MnFe4Al3 (P4/mmm), +2% uniaxial strain along [001] | HISS (remark: doubtful: it relaxed to a cell whose proportions differ from the given one's by over 8%) | volume: 14.5 Å³ per atom